Simulation summary

crystal & symmetry & system & method & charge-state transition level (1+/1-) referenced to the VBM [eV] & charge-state transition level (1+/1-) under the CBM [eV] \\
\hline
two-layer pseudowollastonite (CaSiO$_{3}$) & C2/c & substitutional fluorine on the oxygen site ($\mathrm{F_{O}}$), site (0.23, 0.4, 0.39), multiplicity 8, Wyckoff letter f & r2SCAN with HSE06 band edges & 4.97 & 1.57 \\